DFT results

Calculations on SiH3SiH2SiH2(ads) on the mixed Mo–Si termination of tetragonal MoSi2(110) with RPBE//rev-vdW-DF2 (remark: the same calculation in rev-vdW-DF2 missed its lab check; a bond is so stretched that an adsorbate may be little more than its pieces) yield a formation energy (against SiH4(g) and H2(g)) of -1.58 eV. With RPBE//rev-vdW-DF2, we obtain for CHNH_ads on rhodium (111) (remark: the same calculation in rev-vdW-DF2 missed its lab check) a formation energy (against CH4(g), NH3(g) and H2(g)) of 1.86 eV. Calculations on Ni(cyclo[CCHCHCHCH]) adsorbed on Si-terminated NiSi2(111) with rev-vdW-DF2 (remark: this method missed its lab check; some starts fell apart, so it may be short-lived) yield a formation energy (against Ni(s), CH4(g) and H2(g)) of 5.03 eV. With optB88-vdW//rev-vdW-DF2, we obtain for CHCHCHCHC_ads on ruthenium (10-11) (remark: the same calculation in rev-vdW-DF2 missed its lab check) a formation energy (against CH4(g) and H2(g)) of 3.45 eV. Calculations on F occupying the oxygen site in a-InGaZnO4 cooled from the melt at 3 K/ps (EF = E_CBM, chemical potentials from ½F2 and ½O2, O site with bonds of 1.90 Å to Ga, 1.92 and 2.01 Å to Zn and 2.30 Å to In before substitution) with DD-PBE0 (remark: a learned potential made the glass; not checked against measurements; one site in one model; a lower form of another sort isn't counted) yield a formation energy (charge -1) of 1.43 eV. With RPBE//rev-vdW-DF2, we obtain for Ir(cyclo[CCHCHCHCH])(CO)2 adsorbed on Si-terminated IrSi(011) (axes b < a < c) (remark: the same calculation in rev-vdW-DF2 missed its lab check) a formation energy (against Ir(s), CH4(g), H2O(g) and H2(g)) of 10.09 eV. With RPBE//rev-vdW-DF2, we obtain for Al(N(CH3)2)(CH3)(ads) on Al3Ti(110) with outermost Al layer (remark: the same calculation in rev-vdW-DF2 missed its lab check) a formation energy (against Al(s), CH4(g), NH3(g) and H2(g)) of 1.86 eV. With r2SCAN+rVV10//rev-vdW-DF2, we obtain for SiH2OC(CH3)(CHC(CH3)(O)) adsorbed on the Mo (110) facet (remark: the same calculation in rev-vdW-DF2 missed its lab check) a formation energy (against CH4(g), H2O(g), SiH4(g) and H2(g)) of 1.30 eV.